| crystal | symmetry | case | method | remark | result |
|---|---|---|---|---|---|
| intermetallic FePt4Ni2Pd | Pm, no. 6 | constrained to the FeCo4Ni2Pd lattice | r2SCAN meta-GGA | - | mean distance to the nearest neighbour 2.468 Å; mean distance from the Pt site to its 12 nearest neighbours 2.541 Å |
| MnZnF4 (manganese zinc fluoride) | P-1, no. 2 | - | HSE06 hybrid DFT | not the ground state | largest spin moment on one atom 4.453 μB; energy relative to the Pnc2 order 1.148 meV/atom |
| intermetallic CrIr7 | Fm-3m, no. 225 | (111) biaxial strain, ε = -1.5% | DFT (PBEsol) | - | net magnetic moment 0.14 μB per atom |
| Ca2Ir4ZnSi3 (calcium iridium zinc silicide) | P-4m2, no. 115 | - | DFT (PBEsol) | - | volume 16.7 Å³ per atom |
| FrKNaAuTe2 | P3m1, no. 156 | constrained to the FrKAgAuTe2 lattice | BEEF-vdW | - | calculated band gap 0.00 eV |
| Ag6SnSO8 | I41/amd, no. 141 | - | DFT (PBEsol) | - | volume 14.1 Å³ per atom |
| Ag2SiSe3 | Cc | - | HSE06 hybrid DFT | - | calculated smallest direct gap 1.476 eV |
| SrCuO2 (strontium copper oxide) | P4/mmm, no. 123 | constrained to the SrAgO2 lattice | DFT (PBEsol) | - | bulk modulus 64 GPa |
| C28H14S2 | P-1, no. 2 | - | DFT-LDA | - | hole mass (harmonic mean over directions) 2.336 m_e |
| LaTa2Ge2 (lanthanum tantalum germanide) | I4/mmm, no. 139 | (100) biaxial strain, ε = +0.75% | DFT (PBEsol) | - | volume 20.3 Å³ per atom |
| C5H12Cl2N4OZn | P-1, no. 2 | at 1.5 GPa | mTASK | doubtful | hole mass (harmonic mean over directions) 5.149 m_e |
| Ag3AsS4 | I-42m, no. 121 | - | PET-OMAD-S (machine-learned potential) | - | shear modulus (Hill average) 13.13 GPa; Young's modulus (Hill average) 36.78 GPa; elastic constant C11 72.59 GPa; elastic constant C12 57.65 GPa; elastic constant C13 55.71 GPa; elastic constant C33 71.66 GPa |